Computed values

Pt4P2O9 (Pnma, #62) by MACE-MPA-0 (machine-learned potential) => lowest ω_opt(Γ) (< 0 if imaginary) 25.18 cm-1
Sc2In2N3F3 (C2, #5) by r2SCAN => mean bond length between the N site and its 4 nearest neighbours 2.165 Å